Calculated properties

PET-OMat-S (machine-learned potential) predicts that the bismuth ruthenium gallium oxide Bi2RuGaO6 (space group P4/mmm) (P = 8 GPa) has an atomic volume of 11.7 Å³ per atom.
DFT (PBEsol) gives the barium titanium nickel antimonide BaTiNi2Sb2 (space group R3m) (uniaxially strained by +2% along [0001], zero transverse strain) a theoretical electronic band gap of 0.00 eV.